First-principles data

Q: What does r²SCAN+rVV10 give for magnesium cadmium selenide (MgCd3Se4) [P-43m, no. 215]?
A: The mixing energy relative to MgSe and CdSe in the F-43m structure is 1.666 meV atom⁻¹.